Simulation summary

compound	case	theory	remark	zinc-67 quadrupolar coupling C_Q [MHz]
Ga-Zn-O in the amorphous phase (Ga:Zn at. ratio 1:1)	Zn atom (bonded to 3 O and 1 H; to 4 O without the defect; 1.94 Å from the defect) at an O vacancy holding one H (charge +1; as H on metal; the missing O was bonded to 2 Ga and 1 Zn; nearest metals Ga at 1.8 Å, Zn at 2.1 Å, Ga at 2.8 Å, Zn at 2.9 Å and Ga at 3.2 Å)	LAK on r2SCAN geometries	such values missed their lab check; a learned potential made the glass	36.2
amorphous In-Ga-Zn oxide (In:Ga:Zn = 4:1:1)	Zn atom (bonded to 4 O at 1.93 to 1.99 Å), defect-free, quenched sample 7	LAK on r2SCAN geometries	such values missed their lab check; a learned potential made the glass; the sign means little, as η is near 1	-15.4
Ga-Zn-O in the amorphous phase (Ga:Zn at. ratio 1:5)	Zn atom (bonded to 4 O at 1.94 to 2.02 Å) (the higher in coupling of 2 such), defect-free, quenched sample 6	LAK on r2SCAN geometries	such values missed their lab check; a learned potential made the glass	13.9
In-Ga-Zn oxide (amorphous, 3:1:2 metal atomic ratio)	Zn atom (bonded to 5 O; to 6 O without the defect; 3.79 Å from the defect) at an O vacancy holding one H (charge -1; as H on metal; the missing O was bonded to 3 In; nearest metals In at 1.9 Å, In at 2.2 Å, In at 2.2 Å, Zn at 3.5 Å and Zn at 3.5 Å)	HSE06 on r2SCAN geometries	such values missed their lab check; a learned potential made the glass; it may ionize in a larger cell; metals trap two of the electrons, and in HSE06 such forms are almost never as stable as charge +1; includes a lasting rearrangement of the glass	21.3